Crystal & Space group & System & Method & a-axis lattice constant [Å] & Mean dopant–neighbour distance over the 8 closest atoms [Å] & ΔV_atom/V_atom [%] \\
\hline
Mg-Pd-Ni-In compound MgPdNiIn & F-43m, no. 216 & Cu dopant on a Pd site (CuPd), with 12.5% copper & DFT-r2SCAN & 6.281 & 2.692 & -0.514 \\